We ran HSEsol on Co3Cd2B2 in Cmmm and found that its V/N is 11.7 Å³ per atom.

When TaCuCo4 in F-43m is calculated with r2SCAN+rVV10, the V/N is 11.9 Å³ per atom.

We ran PBEsol on ordered Ta0.5Nb1.5Sn in Amm2 and found that its V/N is 18.7 Å³ per atom.

When Sr2MgBN3 in P4/mmm is calculated with PBEsol, the V/N is 15.5 Å³ per atom.

We ran SOGGA on Ga2SbN2As in P3m1 and found that its V/N is 16.9 Å³ per atom.

When Pb4S3O in Pm is calculated with rVV10, the V/N is 26.5 Å³ per atom.

We ran r2SCAN+rVV10 on Sn3PbCl4I4 in P1 and found that its V/N is 34.9 Å³ per atom.

We ran r2SCAN on ordered In1.5Al0.5O3 in P-6m2 (under uniaxial strain of +0.8% in the [11-20] direction) and found that its V/N is 12.3 Å³ per atom.